crystal & symmetry & theory & remark & YbRu$_2$Si$_2$–YbAg$_2$Si$_2$ mixing energy (I4/mmm endmembers as reference) [meV atom⁻¹] \\
\hline
Yb$_2$Ag$_3$RuSi$_4$ & C222 & TPSS & doubtful: it includes the strain energy of another functional's geometry & 44.51 \\